DFT results

compound, functional, Se-C distance to the leaving ligand in the reactant [Å], total Wiberg-Mayer bond order to the leaving ligand, relaxed force constant of the bond that breaks [N/m], Bader charge on the leaving ligand in the reactant [e], electronic dissociation energy to unrelaxed fragments [kJ/mol]
the gas-phase reaction Se(CF3)2 → Se(CF3) + CF3, PBE0-D3(BJ), 1.967, 0.94, 240, -0.17, 278